InScN2 in P4/mmm | SCAN | lowest optical phonon frequency at Γ (imaginary shown as negative): 236.4 cm^-1
Ru2Cu5Al5 in R3 | PET-OMat-S (machine-learned potential) | lowest optical phonon frequency at Γ (imaginary shown as negative): 78.54 cm^-1
InH2Cl in P6/mmm, #191 | PET-OMAD-S (machine-learned potential) | lowest optical phonon frequency at Γ (imaginary shown as negative): -51.25 cm^-1
rock-salt LiF, +1% biaxial (001) strain at constant perpendicular cell length | RPBE+D3 | lowest optical phonon frequency at Γ (imaginary shown as negative): 220.3 cm^-1 | average ε_∞: 1.988 | mean long-wavelength refractive index: 1.410 | birefringence n_∥ − n_⊥ relative to the optic axis: 0.000 [lab value: unstrained LiF (Fm-3m): electronic permittivity 1.92 (square of refractive index); unstrained LiF (NaCl type, Fm-3m): refractive index 1.3915]
BaTlSiH in P3m1, #156 | PET-OMat-S (machine-learned potential) | lowest optical phonon frequency at Γ (imaginary shown as negative): 76.23 cm^-1
Co2Ni2GeSi in P-6m2, #187 | MACE-MPA-0 (machine-learned potential) | lowest optical phonon frequency at Γ (imaginary shown as negative): 88.85 cm^-1
InGaSe2 in R3m, +1% biaxial strain in the (0001) plane | PBE+D3(BJ) | lowest optical phonon frequency at Γ (imaginary shown as negative): 46.16 cm^-1
CdZnTe2 in P-4m2, #115, under uniaxial strain of -1.5% in the [100] direction | MACE-MPA-0 (machine-learned potential) | lowest optical phonon frequency at Γ (imaginary shown as negative): 39.08 cm^-1
RuAl in P4/mmm, on the lattice of RuNi | GGA-PBEsol | lowest optical phonon frequency at Γ (imaginary shown as negative): 281.6 cm^-1
Li2TaNbO6 in P4/m | MACE-MPA-0 (machine-learned potential) | lowest optical phonon frequency at Γ (imaginary shown as negative): -229.1 cm^-1
Li2GeO3 in Cmc21, #36, +1% biaxial (010) strain at constant perpendicular cell length | PET-OMat-S+D3(BJ) (machine-learned potential) | lowest optical phonon frequency at Γ (imaginary shown as negative): 151.6 cm^-1
NbS2, free-standing 2D crystal, in the unit cell of VS2 | GGA-PBEsol | lowest optical phonon frequency at Γ (imaginary shown as negative): 226.2 cm^-1
TiCu in P-6m2, #187 | MACE-MPA-0 (machine-learned potential) | lowest optical phonon frequency at Γ (imaginary shown as negative): 116.5 cm^-1
MgSnN2 in P3m1, #156, -3% biaxial (0001) strain at constant perpendicular cell length | WC | lowest optical phonon frequency at Γ (imaginary shown as negative): 112.8 cm^-1
TiTaRu2 in P4/mmm, #123 | GGA-PBE | lowest optical phonon frequency at Γ (imaginary shown as negative): 118.9 cm^-1
NaY2FeO6 in R-3, #148 | SevenNet-l3i5 (machine-learned potential) | lowest optical phonon frequency at Γ (imaginary shown as negative): 130.8 cm^-1
InVN2Cl2 in Cm | LDA | lowest optical phonon frequency at Γ (imaginary shown as negative): 66.44 cm^-1
Ta3VO10 in Pm, #6, ε_biax = -1.5% in the (100) plane | GGA-PBEsol | lowest optical phonon frequency at Γ (imaginary shown as negative): -60.65 cm^-1
KBiO2 in R-3m, #166 | MACE-MPA-0 (machine-learned potential) | lowest optical phonon frequency at Γ (imaginary shown as negative): -74.99 cm^-1
GeBiInS4 in I-4m2 | PET-OMat-S (machine-learned potential) | lowest optical phonon frequency at Γ (imaginary shown as negative): -156.7 cm^-1
Hf2ZrS6 in C2/m, -4.5% biaxial strain in the (001) plane | r2SCAN+D3(BJ)-ATM | lowest optical phonon frequency at Γ (imaginary shown as negative): 53.64 cm^-1
cubic SrHfO3, at a pressure of 4 GPa | PET-MAD-S 1.6 (machine-learned potential) | lowest optical phonon frequency at Γ (imaginary shown as negative): 28.72 cm^-1
Cs5RbBr6 in P-3m1, #164 | GGA-PBEsol | lowest optical phonon frequency at Γ (imaginary shown as negative): 20.89 cm^-1 | average ε_∞: 2.648
TaNb6N7 in R-3, #148 | PET-OMat-S (machine-learned potential) | lowest optical phonon frequency at Γ (imaginary shown as negative): -66.90 cm^-1
Cu2InGaO4 in P-3m1, #164 | r²SCAN | lowest optical phonon frequency at Γ (imaginary shown as negative): 44.24 cm^-1
cubic perovskite YAlO3 in Pm-3m | GGA-PBEsol | lowest optical phonon frequency at Γ (imaginary shown as negative): -80.09 cm^-1
Li2CuSb in F-43m, #216, ε_biax = +2% in the (001) plane | GGA-PBEsol | lowest optical phonon frequency at Γ (imaginary shown as negative): 123.9 cm^-1
TaSi3Ge4 in Amm2 | GFN1-xTB (tight binding) | lowest optical phonon frequency at Γ (imaginary shown as negative): 25.66 cm^-1
HfSSe in P3m1, #156 | vdW-DF | lowest optical phonon frequency at Γ (imaginary shown as negative): 92.36 cm^-1
NiCdIn8 in C222 | SevenNet-l3i5 (machine-learned potential) | lowest optical phonon frequency at Γ (imaginary shown as negative): 24.23 cm^-1
hcp Cu in P63/mmc, +1.2% biaxial strain in the (11-20) plane | PET-OMat-S (machine-learned potential) | lowest optical phonon frequency at Γ (imaginary shown as negative): 89.84 cm^-1
In3ScAl2N6 in P31m | r²SCAN | lowest optical phonon frequency at Γ (imaginary shown as negative): 137.0 cm^-1 | average ε_∞: 5.815 | mean long-wavelength refractive index: 2.411